gas-phase reaction InCl2(NMe2) → InCl2 + NMe2
functional: CCSD(T)//PBE0-D3(BJ)
remark: not checked against measurements
DH_298 (bond dissociation enthalpy): 238.9 kJ mol⁻¹

Si0.5Ge0.5(001) 2×1, Cl-covered, strained to Si, −2.0%, reaction H2(g) + Cl* → H* + HCl(g) (exchange with a surface group; the two bonds swap partners) at a surface Si atom, 2.36 nm² cell
functional: r2SCAN+rVV10
remark: not checked against measurements; one random arrangement of the alloy
adsorption energy prior to reaction, negative for binding: -0.03 eV
overall reaction energy, from separated reactants to separated products: 0.77 eV
reaction energy ΔE, separated reactants → adsorbed products (before desorption): 0.59 eV
desorption energy of the volatile product: 0.18 eV

wurtzite Al0.67Sc0.33N with 4.17% of the anions replaced by As, stress-free, one quasi-random Al32Sc16N46As2 cell
functional: r2SCAN+rVV10
remark: not checked against measurements
cell length a: 3.288 angstrom
lattice constant c: 5.078 angstrom

Sb-doped wurtzite AlN with Sb on 25% of cation sites, stress-free, one quasi-random Al36Sb12N48 cell, single domain
functional: hybrid DFT (HSE06)
remark: the same calculation in r2SCAN+rVV10 missed its lab check
piezoelectric strain coefficient d33: 0.5 pm/V
piezoelectric strain coefficient d31: 0.5 pm/V
piezoelectric strain coefficient d15: -2.2 pm/V
film piezoelectric modulus d33,f under substrate clamping, along c: 0.88 pm/V